DFT results

r2SCAN-D4//ωB97X-D3(BJ) run on electron-induced dipolar dissociation of gaseous GaF(OH) into GaF⁺ and OH⁻ (remark: not checked against measurements) finished: thermochemical threshold energy at 0 K = 10.90 eV
PBE0-D3(BJ)//ωB97X-D3(BJ) run on gas-phase dissociative electron attachment e⁻ + SnCl4(py) → SnCl3(py)⁻ (as loosely held pieces) + Cl, py: pyridine (remark: not checked against measurements) finished: thermochemical threshold energy at 0 K = -0.23 eV